Calculated properties

HSE06 hybrid DFT gives a (001)-oriented surface of SrZrO3 (No. 15) (5.5-Å-thick slab) an E_vac − E_CBM of 2.1 eV. vdW-DF3-opt1 gives a free-standing 2D crystal of VSe2H (No. 160) (1 layer thick) an E_vac − E_CBM of 4.5 eV. r2SCAN+rVV10 predicts that a (11-20)-oriented surface of BaScIrO6 (No. 149) (5.3-Å-thick slab) has an E_vac − E_CBM of 5.2 eV. r2SCAN meta-GGA predicts that a (001)-oriented surface of LaAs2 (No. 14) (10.2-Å-thick slab) has an E_vac − E_CBM of 3.2 eV. HSE06 hybrid DFT predicts that a (11-20)-oriented surface of Zn4S3Te (No. 160) (5.9-Å-thick slab) has an E_vac − E_CBM of 3.2 eV. r2SCAN+SOC predicts that the (010) surface of InBiS2 (C2/m) (9.3 Å film) has an E_vac − E_CBM of 4.8 eV. GGA-PBEsol predicts that the (110) surface of CdSn4Te5 (I4) (20.9 Å film) has an E_vac − E_CBM of 4.3 eV. EV93 gives the (010) surface of Tl2HfSe3 (P21/m) (7.9 Å film) an E_vac − E_CBM of 2.8 eV.